compound; space group; case; theory; remark; result
YP5 (yttrium pentaphosphide); No. 11; (0 0 1)-oriented surface, 10.3 Å film; DFT (PBEsol); -; E_vac − EF 3.79 eV
Zr2Si (dizirconium silicide); No. 139; (0 0 1)-oriented surface, 7.6 Å film; DFT (LDA); -; E_vac − EF 3.12 eV
L12 ScRh3; -; (1 1 1)-oriented surface, 9.0 Å film; r2SCAN+SOC; -; surface energy σ 1.98 J/m^2
Cd2HgS2Te; No. 44; (1 0 0)-oriented surface, 12.9 Å film; hybrid DFT (HSE06); -; computed direct gap Eg,dir 1.871 eV
La5Sb3Br; No. 193; neutral H at an interstitial site, 36-atom cell; DFT (PBEsol); -; DOS within ~0.4 eV of EF 0.714 states/eV per atom
Ge2STe; No. 26; -; DFT (r2SCAN); -; "computed largest gap near EF 0.861 eV; computed occupied-unoccupied gap 0.861 eV"
RbAu2AsS4; No. 23; (0 1 0)-oriented surface, 11.8 Å film; PET-OMAD-S+D3(BJ) (machine-learned potential); -; surface energy σ 0.33 J/m^2
CdSnAsSb; No. 9; (0 1 0)-oriented surface, 17.9 Å film; hybrid DFT (HSE06); -; electron affinity χ 4.21 eV
Y5Cd; No. 123; -; PET-MAD-S 1.6 (machine-learned potential); -; "C44 31.00 GPa; Voigt-Reuss-Hill Poisson ratio ν_VRH 0.288; polycrystalline longitudinal elastic wave velocity vl 3.692 km/s; transverse sound velocity vt of the polycrystalline aggregate 2.015 km/s; Debye temperature (elastic) 212.9 K"
Ta4NbW5; No. 123; -; PET-MAD-S 1.6 (machine-learned potential); -; K0 181 GPa
Cs2H2Hg3OI8; No. 1; -; DFT (r2SCAN); -; "unit-cell edge length a 7.556 angstrom; lattice constant b 7.836 angstrom; cell parameter along the c axis 11.69 angstrom"
Y2Pd2In; No. 127; -; DFT (PBEsol); -; computed energy gap 0.00 eV
clausthalite (lead monoselenide); -; Mo substitutional on Pb, 1 in 16; DFT (PBEsol); doubtful: the moment doesn't fit the electron count, so bands are partly filled on this k-mesh; "net spin magnetisation per cell 3 μB; largest local spin magnetic moment μ_spin 2.097 μB"
ZrTa2Nb3; P4/mmm; (110) surface, 4.7 Å film; HSEsol; doubtful: it includes the strain energy of another functional's geometry; surface energy σ 2.30 J/m^2
Sr3Ca3HfO8; No. 12; -; DFT (r2SCAN); -; "crystal density 4.770 g/cm3; average nearest-neighbor distance 2.291 angstrom; unit-cell edge length a 9.855 angstrom; lattice constant b 9.862 angstrom; cell parameter along the c axis 6.905 angstrom; conventional unit cell angle β 134.3 deg"
Ti6Ga2P; No. 189; -; optB86b-vdW; -; DOS within ~0.4 eV of EF 0.996 states/eV per atom
CaGa2Al; No. 62; (0 0 1)-oriented surface, 16.7 Å film; HISS; -; computed energy gap 0.00 eV
In2SiS2Se; No. 2; two-dimensional structure, 2 layers; HISS; -; electron affinity χ 2.83 eV
Ga3Al2As3Sb2; Cm; -; r2SCAN+rVV10; -; conduction-band effective mass 0.19 m0
TaAgS2; P63/mmc; neutral Ta vacancy, 32-atom cell, from the pure elements; DFT (r2SCAN); -; ΔEf 4.58 eV
Ag2RhBr6; No. 162; two-dimensional structure, 2 layers; r2SCAN+D3(BJ); -; DOS within ~0.2 eV of EF 1.019 states/eV per atom
orthorhombic CaVO3; Pnma; Sc substituting for Ca, 1 in 8; DFT (PBEsol); doubtful: the cells may be in different spin or electronic states, so their differences needn't come from the stated change; net spin magnetisation per cell 0.238 μB
Cu2AgZn4; No. 12; -; SG4; -; DOS within ~0.4 eV of EF 0.244 states/eV per atom
HgF2; Fm-3m; (110) surface, 21.5 Å film; BEEF-vdW; -; computed direct gap Eg,dir 1.213 eV
Sc3SiTe2; No. 12; I substitutional on Te (site 2 of 3), 1 in 12; MACE-MPA-0 (machine-learned potential); -; substitution energy E_sub 0.81 eV
Ti3SnC; No. 221; -; MACE-MPA-0 (machine-learned potential); -; volume per atom 15.0 Å³/atom
Ga2AlAs3; No. 9; -; DFT (r2SCAN); -; "unit-cell edge length a 11.99 angstrom; lattice constant b 6.925 angstrom; cell parameter along the c axis 7.708 angstrom"
Ca2AlSi; No. 38; (0 1 0)-oriented surface, 6.6 Å film; DFT (LDA); -; E_vac − EF 3.29 eV
Sr4RhAg; C2/c; (001) surface, 11.5 Å film; DFT (PBEsol); -; surface energy σ 0.56 J/m^2
Al2B5N7; C2; Sn substituting for Al, 1 in 6; r2SCAN+rVV10; -; substitution energy E_sub 8.41 eV
zinc aluminate spinel; -; Nb substitutional on Al, 1 in 8; SevenNet-0 (machine-learned potential); -; substitution energy E_sub 4.15 eV
YbCuSb2; -; film, in (100) orientation,, about 13 Å thick, with Lu for the outermost Yb; DFT (r2SCAN); -; DOS within ~0.2 eV of EF 0.703 states/eV per atom